First-principles data

When IrTeSe (space group Pnma) is calculated with r2SCAN+rVV10, the bulk elastic modulus is 104 GPa. When Al₂LaN₃ (space group Cmc2₁, #36) is calculated with r2SCAN meta-GGA, the bulk elastic modulus is 159 GPa.